DFT results

formula  system  method  remark  log10 uptake-rate ratio, Cu(111) over SiO$_{2}$, at 150 °C (lower bound)  log10 uptake-rate ratio, Cu(111) over SiO$_{2}$, at 250 °C (lower bound)  upper bound on log10 of the uptake-rate ratio, Cu(111) to SiO$_{2}$, at 150 °C  upper bound on log10 of the uptake-rate ratio, Cu(111) to SiO$_{2}$, at 250 °C
bare Cu(111) as against amorphous SiO$_{2}$ with 4.1 × 10¹⁴ OH/cm²  initial uptake of tetraisopropoxohafnium after the inhibitor (dimethylamino)trimethylsilane (100 Pa; a layer with a one-molecule gap in each cell wherever it stays), precursor pressure of 10 Pa  transition-state theory on rev-vdW-DF2//r2SCAN+rVV10 (no better than guessing on published processes)  this method missed its lab check on sticking probabilities; first steps on ideal surfaces, not a film's selectivity; one patch of a glass that a learned potential made; the limits are for a further step that takes 1 s or no time; the slab has a lower form; this approach missed its lab check on selectivity; uptake on Cu(111) may be too high; uptake on SiO2 is rough  0.7  0.7  3.4  3.9